Computed values

HfO$_{5}$TeZr$_{2}$ [P$\bar{3}$m1] was studied in r2SCAN+rVV10, where its magnetization M equals 0.00 μB per atom.
Within GGA-PBE, PtTeU [Imm2] is found to have a magnetization M of 0.94 μB per atom.
AlI$_{4}$NbSe$_{4}$ [P$\bar{1}$] was studied in r2SCAN+rVV10, where its magnetization M equals 0.00 μB per atom.
Within r2SCAN+rVV10, BaBiF$_{6}$ [C222] is found to have a magnetization M of 0.00 μB per atom.
uranium nitride chloride (UNCl) [R$\bar{3}$m] was studied in r2SCAN+rVV10 (remark: the magnetic order is undecided), where its magnetization M equals 0.67 μB per atom.
Within r2SCAN+rVV10, Cl$_{4}$CuLa [I4$_{1}$/a] is found to have a magnetization M of 0.00 μB per atom.
Within GGA-PBE, B$_{6}$Mg$_{4}$O$_{5}$Ti$_{4}$ [R$\bar{3}$m] is found to have a magnetization M of 0.00 μB per atom.
Within HSE, Mn$_{2}$O$_{5}$P [C2/c] is found to have a magnetization M of 0.00 μB per atom.